Simulation summary

Zr6AlGaP [P-6] by AM05 (remark: doubtful: it includes the strain energy of another functional's geometry) → alloy formation enthalpy from the P-62m parent compounds Zr6Al2P and Zr6Ga2P 0.012 meV/atom